Computed values

formula; space group; method; average volume per atom [A^3/atom]
NaAgC2; P4/mmm; PBE0; 19.0